Simulation summary

| Compound | Symmetry | Case | Method | Remark | Result |
|---|---|---|---|---|---|
| amorphous indium zinc oxide with an atomic In:Zn ratio of 2:1 | - | In atom (bonded to 6 O; 3.83 Å from the defect) at an O vacancy (charge +2; the missing O was bonded to 1 In and 3 Zn; nearest metals Zn at 1.9 Å, Zn at 2.3 Å, Zn at 2.4 Å, In at 2.5 Å and In at 3.3 Å) | DFT-r2SCAN | such values missed their lab check, which had only other elements; a learned potential made the glass; the sign means little, as η is near 1 | quadrupole coupling C_Q of ¹¹⁵In -291 MHz; field-gradient asymmetry η 0.91 |
| molybdenum disilicide | I4/mmm | scandium on the molybdenum site, chemical potentials bounded by the elemental phases or spontaneous vacancy formation, competing compounds not considered | PBEsol on r2SCAN geometries | not checked against measurements; may not be converged with the cell's size | solution energy (Mo-rich, Sc from bulk Sc) 1.59 eV; solution energy (Si-rich, Sc from bulk Sc) -0.21 eV |
| a-InGaZnO (In:Ga:Zn = 3:2:1) | - | In atom (bonded to 6 O; 3.79 Å from the defect) at interstitial H (charge +1; as a hydroxyl; nearest metals Ga at 2.5 Å, In at 2.6 Å, In at 2.7 Å, In at 2.8 Å and In at 2.8 Å) | DFT-r2SCAN | such values missed their lab check, which had only other elements; a learned potential made the glass | quadrupole coupling C_Q of ¹¹⁵In 167 MHz; field-gradient asymmetry η 0.84 |
| CuAu-ordered Ga0.5Al0.5As | - | palladium on the gallium site, ordered phase of the alloy | r2SCAN with HSE06 band edges | such peaks were too low in GaN | emission peak if radiative (electron capture at charge 0) 0.97 eV |